tetragonal MnTe₈Ti (P422, no. 89) | HSE06 hybrid DFT (remark: doubtful: it includes the strain energy of another functional's geometry) | enthalpy of mixing ΔH_mix from the P4/mcc end members TiTe₄ and MnTe₄ 14.15 meV atom⁻¹